Simulation summary

[r²SCAN with semicore states] reduced-density amorphous InGaZnO4 (ρ = 5.24 g cm⁻³), Ga atom (bonded to 4 O at 1.79 to 1.86 Å), quenched structure 6, no defects (remark: such values missed their lab check; a learned potential made the glass): quadrupole interaction constant C_Q of the ⁷¹Ga nucleus = 14.8 MHz